Q: What does r2SCAN+rVV10//rev-vdW-DF2 give for Si2H6* → SiH3SiH2* + H* on Co/Si-terminated CoSi(100) with 4.3 preadsorbed PF3 per nm² (1.17 nm² of surface per periodic cell) (remark: not checked against measurements; the slab's lower magnetic state isn't used)?
A: The energy change of the surface reaction, each species adsorbed on its own is -0.15 eV.

Task: estimate the rev-vdW-DF2 result for the reaction Al(CH3CH(CH2)CH3)3I* → Al(CH3CH(CH2)CH3)3* + I* on Al/Cu-terminated θ-CuAl2(101) (remark: this method puts whole depositions too far uphill).
Answer: energy change of the surface reaction, each species adsorbed on its own -0.27 eV

Q: What does r2SCAN+rVV10//rev-vdW-DF2 give for the reaction Al(Me-amd)(CH3)* → Al(Me-amd)* + CH3* on Al-terminated Ni2Al3(10-11) (Me-amd: N,N'-dimethylacetamidinate) (remark: this method puts whole depositions too far uphill)?
A: The energy change of the surface reaction, each species adsorbed on its own is 0.27 eV.

Task: estimate the RPBE//rev-vdW-DF2 result for SiH4(ads) → SiH3(ads) + H(ads) on RhSi(011) (MnP structure, b < a < c), Si termination, Si precoverage 12.6 nm⁻² (1.58 nm² of surface per periodic cell) (remark: not checked against measurements; the search may have missed a lower arrangement of the layer).
Answer: energy change of the surface reaction, each species adsorbed on its own -0.74 eV